First-principles data

r2SCAN gives Ta2NbPt3 (Pmma) a bulk modulus of 260 GPa.
r2SCAN predicts that K2ZnGeF6 (R-3) has a mean Bader charge (K) of 0.90 e, a mean Bader charge (Zn) of 1.50 e, a mean Bader charge (Ge) of 1.55 e and a mean Bader charge (F) of -0.81 e.
r2SCAN gives Mg2Cu3Al2 (R-3m) a formation energy of -0.2 eV per atom.
r²SCAN shifted to the HSE06 gap gives NaVO2F2 (P21) an onset of direct absorption at 1 per μm of 4.45 eV, a calculated onset above band gap of 0.59 eV, an onset of direct absorption at 10 per μm of 4.47 eV, a direct absorption at 589 nm of 0.00 per μm and an efficiency of an ideal solar cell 0.5 μm thick by direct absorption of 0.0 %.
r2SCAN predicts that Ni5Pt3 (P4/mmm) has a states at Fermi level with spin-orbit coupling of 1.12 per eV per atom and a cohesive energy with spin-orbit coupling of 4.85 eV/atom.
r²SCAN+rVV10 gives RbKAuP (P21/m) a distance to the next valence band of 0.70 eV.
r2SCAN gives Y3RuAu2 (P4/mmm) a field gradient Vzz (Ru) of 3.10 ×10²¹ V/m², a field gradient's asymmetry (Ru) of 0.00, a quadrupole coupling size (Ru) of 34.5 MHz and a highest NQR line (Ru) of 10.3 MHz.
r2SCAN gives HfNb4Sb4 (I4/m) a nearest neighbours (Nb–Sb) of 2.80 Å and a nearest neighbours (Hf–Nb) of 3.05 Å.
r2SCAN gives FeNi2Cu (Pmmm) a net magnetic moment of 1.1 μB per atom.
r²SCAN+rVV10 gives CdTlSb (Pnma) a band centre from the Fermi level (filled shells, Sb 5s) of -9.17 eV, an electrons per atom (filled shells, Sb 5p) of 4.0 and a band centre from the Fermi level (filled shells, Sb 5p) of -2.43 eV.
r²SCAN+rVV10 predicts that Al(OH)2Br·2H2O (C2/c) has a distance to the next valence band of 0.00 eV.
r2SCAN gives Ca2LaTaO6 (Pc) a shear modulus of 67.5 GPa, a Young's modulus of 174 GPa, a Poisson ratio of 0.29, a density of 6.04 g/cm³, a hydrostatic bulk modulus of 140 GPa and a universal anisotropy index of 0.18.